With HSE06-D3(BJ) on r2SCAN+rVV10 geometries, we obtain for a bilayer of GaSe-type In2SSe (S-In-In-Se from the bottom) midway between AbbA BccB and AbbA CaaC stacking (sites labeled bottom to top, uppercase for anions and lowercase for cations) (remark: not checked against measurements; sensitive to the layer spacing, which this method didn't relax) a relative energy with respect to AbbA BccB stacking of 28.43 meV per unit cell. With optB86b-vdW, we obtain for a parallel bilayer of GaSe-type AlS on GaS midway between AbbA BccB and AbbA CaaC stacking (stacking sequence read from the bottom up, capital letters denote anions, lattice-matched by strain) (remark: not checked against measurements) a relative energy with respect to AbbA BccB stacking of 12.67 meV per unit cell, an interlayer gap Δz between the interfacial atomic planes of 3.266 Å and an electrostatic potential difference (vacuum above minus vacuum below) of 23.8 mV. Calculations on a bilayer of GaSe-type Ga2SSe (S-Ga-Ga-Se from the bottom) on GaSe in AbbA CaaC stacking (stacking sequence read from the bottom up, capital letters denote anions, lattice-matched by strain) with DFT (LDA) (remark: not checked against measurements) yield a relative energy with respect to AbbA BccB stacking of 2.94 meV per unit cell, an interlayer gap Δz between the interfacial atomic planes of 3.057 Å, an electrostatic potential difference (vacuum above minus vacuum below) of 216.3 mV, a wavenumber of the rigid-layer shear mode of 14.5 1/cm and an interlayer breathing mode frequency in the rigid-layer approximation of 26.0 1/cm. Calculations on a parallel bilayer of GaSe-type AlS with its upper layer shifted 5/12 of the cell's long diagonal from AbbA AbbA stacking (sites lettered from the bottom, anions in capitals, AbbA BccB is at 1/3) with r2SCAN+rVV10 (remark: not checked against measurements) yield a relative energy with respect to AbbA BccB stacking of 6.43 meV per unit cell, an interlayer gap Δz between the interfacial atomic planes of 3.312 Å and an electrostatic potential difference (vacuum above minus vacuum below) of 7.5 mV. With r2SCAN+rVV10, we obtain for a bilayer of GaSe-type GaInSe2 (Se-Ga-In-Se from the bottom) on GaSe-type GaInSe2 (Se-In-Ga-Se from the bottom) midway between AbbA BccB and AbbA CaaC stacking (sites lettered from the bottom, anions in capitals) (remark: not checked against measurements) a relative energy with respect to AbbA BccB stacking of 17.23 meV per unit cell and an interlayer gap Δz between the interfacial atomic planes of 3.361 Å. Calculations on a bilayer of GaSe-type GaInS2 (S-Ga-In-S from the bottom) on GaSe midway between AbbA BccB and AbbA CaaC stacking (stacking sequence read from the bottom up, capital letters denote anions, lattice-matched by strain) with DFT (LDA) (remark: not checked against measurements) yield a relative energy with respect to AbbA BccB stacking of 16.90 meV per unit cell, an interlayer gap Δz between the interfacial atomic planes of 3.159 Å and an electrostatic potential difference (vacuum above minus vacuum below) of -383.0 mV. With r2SCAN+rVV10, we obtain for a bilayer of GaSe-type Ga2SSe (S-Ga-Ga-Se from the bottom) on GaSe-type Ga2SSe (Se-Ga-Ga-S from the bottom) with its upper layer shifted 1/6 of the cell's long diagonal from AbbA AbbA stacking (sites lettered from the bottom, anions in capitals, AbbA BccB is at 1/3) (remark: not checked against measurements) a relative energy with respect to AbbA BccB stacking of 44.51 meV per unit cell, an interlayer gap Δz between the interfacial atomic planes of 3.549 Å and an electrostatic potential difference (vacuum above minus vacuum below) of -0.2 mV. Calculations on a parallel bilayer of GaSe-type AlSe on GaSe midway between AbbA BccB and AbbA CaaC stacking (stacking sequence read from the bottom up, capital letters denote anions, lattice-matched by strain) with DFT (LDA) (remark: not checked against measurements) yield a relative energy with respect to AbbA BccB stacking of 12.81 meV per unit cell, an interlayer gap Δz between the interfacial atomic planes of 3.270 Å and an electrostatic potential difference (vacuum above minus vacuum below) of 39.0 mV.